At the MACE-MPA-0 (machine-learned potential) level, monoclinic W3Ag in P2/m shows a shear modulus (VRH average) of 66.26 GPa and an aggregate Young's modulus Y (VRH) of 181.3 GPa. At the PET-OMat-S (machine-learned potential) level, WB4 in Immm shows a shear modulus (VRH average) of 197.5 GPa and an aggregate Young's modulus Y (VRH) of 475.3 GPa.